formula  symmetry  case  method  remark  result
4H-silicon carbide  No. 186  fluorine replacing carbon next to oxygen at an interstitial site, 4H polytype, charge 0, spin 1/2, on the quasi-cubic site of C, about Cs symmetry, nucleus: Si with 4 C at 1.88 to 1.92 Å, 2.85 Å from the atom with the most spin, mean of 2 alike  DD-PBE0 on HSE06 geometries  probably depends on the cell's size  Voronoi spin population of the atom 0.046 electrons
α-quartz SiO2  P3221  interstitial H next to interstitial O, charge 0, spin 1/2, about C1 symmetry, nucleus: Si with 4 O at 1.59 to 1.63 Å, 3.14 Å from the atom with the most spin  PBEsol on HSE06 geometries  -  Voronoi spin population of the atom 0.002 electrons
HfO2  Pca21  vacancy of O next to a vacancy of O, charge +1, spin 1/2, on the O site with 3 Hf at a mean 2.10 Å and the O site with 4 Hf at a mean 2.18 Å, about C1 symmetry, nucleus: Hf with 5 O at 2.03 to 2.22 Å, 3.85 Å from the atom with the most spin  HSE06  the electron may be partly the host's own  Voronoi spin population of the atom 0.152 electrons; s-projected spin magnetization within the atom's PAW sphere 0.001 electrons; PAW-sphere p spin population of the atom 0.004 electrons; d-projected spin magnetization within the atom's PAW sphere 0.056 electrons
diamond cubic Si  Fd-3m  W on Si's site, charge 0, spin 1, about Td symmetry, nucleus: Si with 4 Si at 2.36 Å, 4.53 Å from the atom with the most spin, mean of 12 alike  PBEsol on HSE06 geometries  -  Voronoi spin population of the atom 0.004 electrons
beta-silicon nitride  -  antimony replacing silicon, charge 0, spin 1/2, about Cs symmetry, nucleus: Si with 4 N at 1.67 to 1.74 Å, 3.07 Å from the atom with the most spin, mean of 2 alike  PBEsol on HSE06 geometries  this charge is never the stable one  Voronoi spin population of the atom 0.017 electrons
diamond-cubic germanium  No. 227  monovacancy next to oxygen at an interstitial site, at the measured lattice, charge -1, spin 1/2, about Cs symmetry, nucleus: Ge with 3 Ge at 2.46 to 2.55 Å, 3.19 Å from the atom with the most spin  PBEsol on HSE06 geometries  probably depends on the cell's size; sensitive to the k-mesh  Voronoi spin population of the atom 0.119 electrons
zinc blende SiGe  No. 216  boron replacing silicon next to a vacant silicon site, an ordered alloy, charge -1, spin 1, about Cs symmetry, nucleus: Si with 4 Ge at 2.40 to 2.42 Å, 4.44 Å from the atom with the most spin, mean of 2 alike  HSE06  -  Voronoi spin population of the atom 0.057 electrons; s-projected spin magnetization within the atom's PAW sphere 0.003 electrons; PAW-sphere p spin population of the atom 0.016 electrons; d-projected spin magnetization within the atom's PAW sphere 0.003 electrons
monoclinic zirconia  -  silicon replacing zirconium, charge +1, spin 1/2, about C1 symmetry, nucleus: Si with 4 O at 1.62 to 1.70 Å, part of the defect, 3.35 Å from the atom with the most spin  DD-PBE0 on HSE06 geometries  -  Voronoi spin population of the atom -0.001 electrons
zinc blende gallium phosphide  No. 216  vacant phosphorus site, charge -2, spin 1/2, about C2 symmetry, nucleus: P with 4 Ga at 2.36 to 2.58 Å, 4.01 Å from the atom with the most spin, mean of 2 alike  DD-PBE0 on HSE06 geometries  this charge is never the stable one  Voronoi spin population of the atom 0.018 electrons
hafnium silicate  No. 141  aluminum replacing silicon, charge 0, spin 1/2, about Cs symmetry, nucleus: Hf with 8 O at 2.05 to 2.29 Å, 2.2 Å from the atom with the most spin  PBEsol on HSE06 geometries  a lower, rearranged state exists  Voronoi spin population of the atom -0.007 electrons
A-lanthanum oxide  -  vacant lanthanum site, charge -2, spin 1/2, about Cs symmetry, nucleus: La with 7 O at 2.33 to 2.78 Å, 2.78 Å from the atom with the most spin  DD-PBE0 on HSE06 geometries  this charge is never the stable one; the state is in doubt  Voronoi spin population of the atom -0.001 electrons
disilicon dinitride oxide  No. 36  vacant silicon site, charge -1, spin 1/2, about C1 symmetry, nucleus: Si with 1 O at 1.63 Å and 3 N at 1.71 to 1.74 Å, 1.71 Å from the atom with the most spin, the higher in isotropic coupling's size of 2 such  r²SCAN on HSE06 geometries  this charge is never the stable one  Voronoi spin population of the atom 0.000 electrons